ωB97M-V/SMD//B3LYP-D4 gives the aqueous cleavage of the Si-O bond of Si(CH(CH3)2)(OH)2-OSiH3 (a cluster model of a low-k film or a silane's monolayer) by water (helped by H3PO4) (3 extra explicit H2O, [etchant] = 1 M, associative pathway) (remark: this method missed its lab check) a G(reactant complex) − G(separated reactants) at 25 °C of 14.0 kJ/mol, a Gibbs free energy of the first transition state (Si-O bond formation and H transfer) relative to the separated reactants at 25 °C of 100.3 kJ/mol, a free energy of the adduct intermediate relative to the isolated reactants at 25 °C of 97.8 kJ/mol and a relative free energy of the product complex (PC) at 25 °C, with the sum of the isolated reactants set to zero of 49.1 kJ/mol. r²SCAN+rVV10 predicts that the 16-cation-layer rutile (P42/mnm) SnO2(001) slab in vacuum (pristine surface) (remark: not checked against measurements) has an average bond length in cation layer 1 from the surface (averaged over both surfaces) of 1.976 Å, an average bond length in cation layer 2 from the surface (averaged over both surfaces) of 2.087 Å, an average bond length in cation layer 3 from the surface (averaged over both surfaces) of 2.059 Å, an average bond length in cation layer 4 from the surface (averaged over both surfaces) of 2.066 Å, an average bond length in cation layer 5 from the surface (averaged over both surfaces) of 2.059 Å and an average bond length in cation layer 6 from the surface (averaged over both surfaces) of 2.062 Å. optB88-vdW//rev-vdW-DF2 predicts that the reaction COOH* → CO2* + H* on Si-terminated C54-TiSi2(111) (remark: not checked against measurements) has a reaction energy E_rxn, non-interacting separate adsorbates of -0.23 eV. RPBE//r²SCAN+rVV10 predicts that the reaction ZnCl* + F* + HCl(g) → ZnCl2* + HF(g) at the added Zn atom (originally bonded to 5 F) on ZnF2(110) surface with one added formula unit of ZnF2 (surface unit cell of 1.65 nm²) (remark: not checked against measurements) has a ligand-uptake reaction energy of -0.22 eV. ωB97M-V//ωB97X-D3(BJ) gives gaseous RhH(PF3) (name: hydrido(trifluorophosphine)rhodium) a Rh 5s weight in the excess-electron MO of the relaxed anion of 44 %, a Rh 4d weight in the excess-electron MO of the relaxed anion of 43 %, a H 1s weight in the excess-electron MO of the relaxed anion of 10 % and an rms radius of the anion orbital holding the extra electron after geometry relaxation of 1.7 Å. RPBE//rev-vdW-DF2 predicts that CHCHCHCHCH* + O* -> CHCHCHCHC* + OH* on Ru (10-11) (remark: not checked against measurements) has a reaction energy E_rxn, non-interacting separate adsorbates of -0.03 eV. r2SCAN meta-GGA predicts that Mg-doped InGaZnO4 (R3m, 11.1% of Zn sites substituted, 1.4×10²¹ cm⁻³) (host crystal with unmixed Ga and Zn layers at its undoped r2SCAN lattice constants, regularly spaced neutral dopants, without spin-orbit effects) (remark: the same calculation in HSE06 missed its lab check) has a calculated change in E_g with doping (host-like valence edge to host-like conduction edge) of 0.102 eV. ωB97M-V/SMD//B3LYP-D4 gives the aqueous cleavage of the Sn-O bond of Sn(CH3)(OH)2-OSn(OH)2CH3 (a cluster model of a tin-oxo resist) by water (hydrolysis pathway, in pure water, 3 extra water molecules treated explicitly) (remark: this method missed its lab check; the metal has fewer neighbors than in many solids, so may react far more easily than its film; the metal may hold too few waters; ωB97M-V's barriers on metals are below measured ones; forms with a further bridge, which can be much lower, were left out) a Gibbs free energy of activation ΔG‡ at 25 °C for the greatest climb from the reactants or any previously reached minimum of 19.9 kJ/mol and a log10 of the Eyring rate constant per bond (s⁻¹) in pure water at 25 °C of 9.3. r²SCAN+rVV10 gives Ce-alloyed polar Pca2₁ HfO2 with Ce on 6.25% of cation sites ((111)-oriented film at -1% biaxial strain, single Hf30Ce2O64 special quasirandom structure) an effective coordination number (ECN) of Ce of 6.7, a mean bond length around Ce of 2.255 Å, an effective coordination number (ECN) of Hf of 6.8, a mean bond length around Hf of 2.128 Å, an effective coordination number (ECN) of O of 3.4 and a mean bond length around O of 2.132 Å. PBEsol on rescaled r²SCAN geometries predicts that a sulfur interstitial defect (S_i) in Cu (Fm-3m) (energetically preferred site, S with 6 neighboring Cu, referenced to S2 gas) (remark: not checked against measurements) has a solution energy without ZPE correction of 1.90 eV and a ZPE-corrected solution energy (ZPE from r2SCAN) of 1.94 eV. LAK on r²SCAN geometries predicts that an In atom (bonded to 6 O; 2.71 Å from the defect) at interstitial H (charge +1; as a hydroxyl; nearest metals Zn at 2.4 Å, In at 2.7 Å, In at 2.9 Å, Zn at 2.9 Å and In at 2.9 Å) in a-InGaZnO4 (remark: such values missed their lab check, which had only other elements; a learned potential made the glass; includes a lasting rearrangement of the glass) has a C_Q (e²qQ/h) of ¹¹⁵In of -212 MHz. HSE06 hybrid DFT predicts that Sc/P co-substituted Pca2₁ HfO2 (Sc on 9.38% of cation sites, P on 9.38% of cation sites) (0 GPa, Hf26Sc3P3O64 quasirandom supercell, single configuration) (remark: not checked against measurements) has a bulk modulus (Voigt–Reuss–Hill average) of 155 GPa and a shear modulus (Voigt–Reuss–Hill average) of 76 GPa. DFT (PBEsol) gives randomly placed Cl atoms on N sites in Ta2N (P-3m1) (N-site fraction 18%, overall site fraction 6.1/100) (remark: many defects may have changed form on relaxing; not fully relaxed) a crystallographic density D_x of 15.1 g/cm³ and a ΔV/V_0 vs. the defect-free crystal with equal site count (uncertainty ≥ 0.5 percentage points) of 5.2 %. transition-state theory on rev-vdW-DF2//r²SCAN+rVV10 predicts that the reaction MoCl5 → MoCl4* + Cl* at a full inhibitor layer of ethanethiol (bound by EtSH → C2H5S* + ½ H2; 5.9 per nm²), less one molecule per cell, on clean (110) facet of Mo (surface cell area 1.54 nm², p = 10 Pa) (remark: not checked against measurements; an unconfirmed saddle; the inhibitors move aside, over an unknown barrier; the product can fall back, so it assumes a further step that takes 1 s; with estimated vibrations) has a base-10 logarithm of the per-site net rate in s⁻¹ at 250 °C, assuming no competing reactions of 0.9, a base-10 logarithm of the per-site net rate in s⁻¹ at 400 °C, assuming no competing reactions of 0.7 and a base-10 logarithm of the per-site net rate in s⁻¹ at 550 °C, assuming no competing reactions of 0.5. r2SCAN meta-GGA predicts that an H atom (of a hydroxyl; nearest O at 0.991 and 1.81 Å; its O has Zn at 2.04 Å (which has 5 O), Zn at 2.05 Å (4 O), In at 2.14 Å (5 O)) at interstitial H (charge +1; as a hydroxyl; nearest metals In at 2.5 Å, Zn at 2.5 Å, Zn at 2.5 Å, Zn at 2.7 Å and In at 2.8 Å) in amorphous In-Ga-Zn oxide (In:Ga:Zn = 1:1:4) (remark: such values missed their lab check, which had only other elements; a learned potential made the glass; includes a lasting rearrangement of the glass) has a ²H quadrupole coupling C_Q (eQV_zz/h) of 0.216 MHz and a quadrupole asymmetry parameter η of 0.08. HSE06 hybrid DFT gives a missing sulfur atom (VS) in zinc-blende ZnS (F-43m) (lowest-energy configuration for each charge state) (remark: not checked against measurements) a change in defect formation energy at -1.5% volumetric strain under hydrostatic deformation, charge state +2, Fermi level at the VBM of 152 meV, a change in defect formation energy at +1.5% volumetric strain under hydrostatic deformation, charge state +2, Fermi level at the VBM of -153 meV, an E_f(ε) − E_f(0) for charge state q = +2 with E_F at the VBM, biaxial strain ε = -2% in the (001) plane, most favorable orientation of 258 meV, an E_f(ε) − E_f(0) for charge state q = +2 with E_F at the VBM, biaxial strain ε = +2% in the (001) plane, most favorable orientation of 1 meV, a strain-induced shift in formation energy for the lowest-energy defect orientation, uniaxial stress along [110], -1% strain, q = +2, E_F = E_VBM of 124 meV and a strain-induced shift in formation energy for the lowest-energy defect orientation, uniaxial stress along [110], +1% strain, q = +2, E_F = E_VBM of 6 meV. PBE0-D3(BJ)/SMD//B3LYP-D4 predicts that the aqueous oxidation of the Si-Si bond of Si(SiH3)(OH)2-SiH3 (a cluster model of silicon) by H2O2 with NH3 (3 further explicit waters, etchant at 1 mol/L, its parts already together, multistep oxidation) (remark: this method missed its lab check; the change with temperature is unreliable) has a common logarithm of the transition-state theory (TST) rate per bond per second with 1 molar pre-associated etchant at 80 °C of 3.4. HSE06 hybrid DFT predicts that the fluorine-oxygen pair (F_i–O_i) in zinc-blende Si0.5Ge0.5 (F-43m) (ordered alloy, ground-state structure in each charge state) (remark: not checked against measurements) has a Fermi level above E_V at which the stable charge state changes between +1 and -1, for a hydrostatic volume change of -1.5% of 0.409 eV, a Fermi level above E_V at which the stable charge state changes between +1 and -1, for a hydrostatic volume change of +1.5% of 0.472 eV, a thermodynamic transition level +1/-1 above the valence band edge for -2% biaxial strain on (001), in the most stable defect orientation of 0.301 eV, a thermodynamic transition level +1/-1 above the valence band edge for +2% biaxial strain on (001), in the most stable defect orientation of 0.326 eV, a thermodynamic transition level (+1/-1) relative to the valence band maximum, uniaxial stress along [110] giving -1% strain, energetically preferred orientation of 0.358 eV and a thermodynamic transition level (+1/-1) relative to the valence band maximum, uniaxial stress along [110] giving +1% strain, energetically preferred orientation of 0.410 eV. B2GP-PLYP-D3(BJ)//ωB97X-D3(BJ) gives the gas-phase dissociation InMe3(PMe3) → InMe3 + PMe3 (remark: not checked against measurements) a BDE(0 K) of 0.81 eV. scalar-relativistic LDA gives a single gas-phase pair of neutral Br and Tl atoms (state: lowest found, energy reference: free atoms) (remark: not checked against measurements) an energy relative to the separated atoms at R = 0.35 Å of 9678.1 eV, an energy relative to the separated atoms at R = 0.4 Å of 6683.8 eV, an energy relative to the separated atoms at R = 0.45 Å of 4713.0 eV, an energy relative to the separated atoms at R = 0.5 Å of 3353.8 eV, an energy relative to the separated atoms at R = 0.6 Å of 1799.1 eV and an energy relative to the separated atoms at R = 0.7 Å of 1045.0 eV. r²SCAN+rVV10 gives tetrakis(dimethylamido)hafnium adsorbed on a full inhibitor layer of trichloro(propyl)silane (bound by Si(nPr)Cl3 + H* → SiC3H7Cl2* + HCl; 2.5 per nm²) on amorphous HfO2 surface bearing 6.7 OH groups per nm² (1.19 nm² surface unit cell) (remark: not checked against measurements; one patch of a glass that a learned potential made) an adsorption energy for molecular (undissociated) adsorption, negative if favorable of -0.90 eV. PBE0-D3(BJ) gives gaseous WH5 a smallest W-H interatomic distance, central atom to ligand of 1.663 Å, a max. W-H bond length (central atom to ligand) of 1.717 Å, an intrinsic atomic orbital charge on the central W of 0.77 e and a Bader partial charge on the W centre of 1.65 e. one-shot HSE06 on r²SCAN+rVV10 orbitals and geometries gives a substrate-free film with 10 layers of cations cut parallel to (-201) from a theta-phase Al2O3 crystal (C2/m) (indices based on a 11.8 × 2.9 × 5.6 Å unit cell, bare surfaces) (remark: not checked against measurements) a surface formation energy (mean of both faces) of 1.26 J m⁻², an energy relative to the bulk α (corundum, R-3c) phase of 207.0 meV per cation and an energy of the crystal that it was cut from relative to the bulk α (corundum, R-3c) phase of 45.1 meV per cation. r²SCAN+rVV10 + SOC gives free-standing 1T-HfSe2 monolayer with Ta at the Hf site (remark: depends on the cell's size; such values missed their lab check) a (−/2−) double acceptor level above the valence band of 1.13 eV, a (−/2−) double acceptor level below the conduction band of -0.35 eV and a vacuum-aligned ε(-1/-2) of -4.58 eV. a collision-limit estimate on CCSD(T)//PBE0-D3(BJ) gives the gas-phase reaction In(NCO)3 → In(NCO)2 + NCO (remark: not checked against measurements) a log10 of an upper bound on the high-pressure rate constant in s⁻¹ at 200 °C of -19.5, a log10 of an upper bound on the high-pressure rate constant in s⁻¹ at 300 °C of -12.8 and a log10 of an upper bound on the high-pressure rate constant in s⁻¹ at 400 °C of -8.1. scalar-relativistic r²SCAN predicts that an isolated pair of neutral Sr and Zr atoms (lowest electronic state found, spin-unrestricted) has a net number of unpaired electrons at 0.7 Å of 2, a net number of unpaired electrons at 0.8 Å of 2, a net number of unpaired electrons at 0.9 Å of 2, a net number of unpaired electrons at 1 Å of 2, a net number of unpaired electrons at 1.1 Å of 0.00 and a net number of unpaired electrons at 1.2 Å of 2. ωB97M-V/C-PCM//B3LYP-D4 predicts that the breaking of the Si-N bond by OH⁻(aq) in SiN_x modeled as the cluster Si(NH2)2F-NHSiH3 (3 extra explicit H2O, [etchant] = 1 M, associative pathway) (remark: this method missed its lab check) has a G(reactant complex) − G(separated reactants) at 25 °C of 32.3 kJ/mol, a ΔG of TS1 for Si-O bond formation at 25 °C with respect to the separate reactants of 50.8 kJ/mol, a Gibbs energy change from the separated reactants to the first intermediate (adduct) at 25 °C of -7.4 kJ/mol, a relative Gibbs energy of TS2 (hydrogen transfer, 25 °C, separated reactants as zero) of 33.8 kJ/mol, a Gibbs free energy of the second intermediate (adduct) relative to the separated reactants at 25 °C of 27.2 kJ/mol and a Gibbs free energy of TS3 (Si-N bond cleavage and H transfer) relative to the separated reactants at 25 °C of 27.0 kJ/mol. r²SCAN-D4//ωB97X-D3(BJ) gives the gas-phase dissociative ionization e⁻ + GeMe(SiH3) → Ge(SiH3) + CH3⁺ + 2 e⁻ (remark: not checked against measurements) a thermodynamic energy threshold E_thr at 0 K of 12.61 eV. transition-state theory on rev-vdW-DF2 on r²SCAN+rVV10 geometries gives one NH3 molecule in amorphous SiO2 with one OH group per six Si atoms (Si36O75H6 model) (remark: not checked against measurements; the glass is a bond-switching model; may hold only below about 10^-1 Pa; uncertain by an order of magnitude or more; a real film may be far more permeable; in some cells what the saddle joins is unconfirmed, or the barrier is only a lower bound for its path, or a lower path may be missing, or one of the path's saddles is unconfirmed, so the barrier may be too low) a dilute-gas permeability at 25 °C (log10 of the value in mol/(m s Pa), median of 5 cells) of -24.6. HISS gives a manganese substitutional on hafnium (MnHf) in ordered Hf0.5Zr0.5O2 (Pc) (μ_tot(q = 0) = 3 μB, μ_tot(q = -1) = 4 μB) (remark: this method missed its lab check) a (0/−) acceptor level above the valence band of 1.99 eV and a (0/−) acceptor level below the conduction band of 4.50 eV. CCSD(T)//ωB97X-D3(BJ) predicts that the gas-phase dissociation ZrCl2(NMe2) → ZrCl2 + NMe2 (remark: not checked against measurements) has a BDE(0 K) of 4.27 eV. r²SCAN with half a core hole predicts that an O atom (neighbours Ga at 1.93 Å (which has 5 O), Zn at 2.04 Å (4 O), Zn at 2.08 Å (5 O), In at 2.21 Å (6 O)) in a-InGaZnO (In:Ga:Zn = 5:1:3) (melt-quench model no. 3, without defects, 1 eV smearing, energy calibration from the experimental ZnO peak position) (remark: not checked against measurements; a learned potential made the glass) has an O K-edge absorption cross section at the 1st of 3 peaks of 1.12 Mb, a X-ray absorption cross-section σ at the 2nd of 3 O K-edge peaks of 0.77 Mb and an O K-edge XANES intensity at the top of peak 3 of 3 (as a cross section) of 0.96 Mb.